First-principles data

According to r²SCAN, AsIrLiSc (F-43m) has a formation enthalpy of -0.86 eV per atom.

At the PET-OMat-S (machine-learned potential) level, AgPt2Y2 (Immm) shows a formation enthalpy of -0.96 eV per atom.

According to HSE06, Pb2SnS3 (Pmmn) has a formation enthalpy of -0.50 eV per atom.

At the r2SCAN+SOC level, ordered SrGa1.5Al0.5 (P-6m2) shows a formation enthalpy of -0.54 eV per atom.

At the N12 level, AlAsSe3 (C2/m) (remark: doubtful: it includes the strain energy of another functional's geometry) shows a formation enthalpy of -0.35 eV per atom.

At the r²SCAN level, CuSe6Y3 (P-1) shows a formation enthalpy of -1.58 eV per atom.

At the HSE06 level, CsI6Nb (R-3m) shows a formation enthalpy of -0.88 eV per atom.

According to rev-vdW-DF2, Lu2S2Se (Immm) has a formation enthalpy of -2.12 eV per atom.

According to r2SCAN+D4, alarsite (aluminum arsenate) has a formation enthalpy of -2.20 eV per atom. In experiments on it, the formation enthalpy is -1431.1 kJ/mol (298.15 K).

At the MACE-MPA-0 (machine-learned potential) level, CuSr2 (Pnnm) shows a formation enthalpy of 0.00 eV per atom.

According to rev-vdW-DF2, Li2S4SiZn (Pmn2_1) (remark: doubtful: it includes the strain energy of another functional's geometry) has a formation enthalpy of -1.12 eV per atom.

At the PET-OMat-S+D3(BJ) (machine-learned potential) level, Al3As2P (P3m1) shows a formation enthalpy of -0.46 eV per atom.

At the PET-MAD-S 1.6 (machine-learned potential) level, In2MoTi3 (P4/mmm) shows a formation enthalpy of -0.24 eV per atom.

At the PBEsol level, HfNb5Pd2 (Immm) shows a formation enthalpy of -0.13 eV per atom.

At the MACE-MPA-0 (machine-learned potential) level, CuOSSc (R-3m) shows a formation enthalpy of -1.97 eV per atom.

At the BLYP level, Al3Ni2Y (P6/mmm) shows a formation enthalpy of -0.68 eV per atom.